ordered Hg0.2Cd0.8S in R3m, No. 160, cadmium self-interstitial (Cd_i) by r2SCAN+rVV10 (remark: with one Hg atom pushed out of its site, with the framework broken) => binding energy of an extra cadmium atom to the host lattice -0.92 eV